First-principles data

r2SCAN run on AlTi2(10-10) surface in P6_3/mmc, 11.7 Å thin film finished: WF = 3.96 eV
r2SCAN+SOC run on Rh4Ir5(010) surface in Immm, 8.1 Å thin film finished: WF = 4.74 eV
r2SCAN+rVV10 run on PdNiGe in P-62m, (10-10) surface, 10.8 Å film finished: WF = 4.72 eV
PBEsol run on Au2Ni(110) surface in I4/mmm, 8.0 Å thin film finished: WF = 5.30 eV
HSE06 run on NiPtCoFe(100) surface in I-4m2, 7.3 Å thin film finished: WF = 4.39 eV
LDA run on Al4Mo(100) surface in I4/m, 13.1 Å thin film finished: WF = 4.70 eV
r2SCAN+SOC run on CuHfSc2(110) surface in P4/mmm, 8.9 Å thin film finished: WF = 3.23 eV
PBEsol run on Y3Sn7 in Cmmm, (100) surface, 4.4 Å film finished: WF = 3.80 eV